First-principles data

Calculations on a surface O atom (bonded to 3 Hf, and to Ga of the adsorbate; 3.2 Å below the adsorbate-free surface's top heavy atom) beside intact adsorbed GaMe3 on F/a-HfO2 at 6.7 F atoms nm⁻² (coverage 0.84 per nm²) with PBEsol ΔSCF on r2SCAN+rVV10 geometries (remark: its lab check passed, but had no case like this; one small patch, and a learned potential made the glass; the surface is metastable, as it has a lower form) yield a core-level O 1s binding energy (from the vacuum level of the adsorbate-free surface, calibrated to one measured line) of 536.38 eV and a core-level O 1s binding-energy shift (relative to the substrate's own line) of 0.60 eV.